Computed values

PbO2 [I41/amd, No. 141], (100) in-plane biaxial strain of +2% / HSEsol (remark: doubtful) / calculated band gap: 0.63 eV [experiment: unstrained PbO2 (β, P42/mnm): optical gap = 1.7 eV]
Ni3Ti2 [Cmcm, No. 63], uniaxially strained by +3% along [100] / PBEsol / calculated band gap: 0.00 eV
OsMn3Y2Si4 [P-4m2, No. 115] / HSE06 (remark: doubtful) / formation energy: -0.63 eV/atom
PdFeS2 [P-6m2, No. 187] / BEEF-vdW / magnetic moment: 0.49 μB/atom
GaIn3Sb4Se4Te8 [Pm, No. 6] / vdW-DF2 (remark: doubtful: this method may have relaxed the cell to another structure than the given one) / volume: 35.2 Å³/atom
Co2Nb [P63/mmc, No. 194], (10-10)-plane biaxial strain: -4.5%, cell clamped out of plane / HSE06 / calculated band gap: 0.00 eV [experiment: unstrained Co2Nb (MgCu2 type, Fd-3m): band gap = 0 eV (a metal, no gap)]
MoTi2Te6 [P-6m2, No. 187], using the W2MoTe6 cell parameters / rev-vdW-DF2 / calculated band gap: 0.00 eV
AlInCaSe4 [I-4, No. 82], (100) in-plane biaxial strain of +1% / GLLB-SC (remark: doubtful) / hole mass (harmonic mean over directions): 1.510 m_e
Bi3Ga4N [Pm-3m, No. 221] / PBEsol / density of states within about 0.2 eV of the Fermi level: 0.594 states/eV per atom / shear modulus (Hill average): 17.20 GPa / Young's modulus (Hill average): 47.11 GPa / elastic constant C11: 133.4 GPa / elastic constant C12: 23.70 GPa / elastic constant C44: 5.77 GPa
rhombohedral SmOF / SevenNet-0 (machine-learned potential) / volume: 14.5 Å³/atom
Ag2Au4Ca [I4/mmm, No. 139] / r2SCAN / formation energy: -0.38 eV/atom
tetragonal copper nitroprusside (CuFeC5N6O), (110)-plane biaxial strain: +1.6%, cell clamped out of plane / HSE06 / calculated band gap: 3.90 eV
AlIn5N6 [P3m1, No. 156] / HSE06 / calculated band gap: 0.87 eV
Pd4W [I4/m, No. 87], using the WNi4 cell parameters / PBEsol / density of states within about 0.2 eV of the Fermi level: 0.547 states/eV per atom
BaRhO6I [P312] / TASK (remark: doubtful) / hole mass (harmonic mean over directions): 4.948 m_e
Al3GaSbAs3 [P3m1, No. 156] / r2SCAN / lattice constant a: 4.089 Å / lattice constant c: 13.51 Å / density: 4.220 g/cm³ / mean distance to the nearest neighbour: 2.487 Å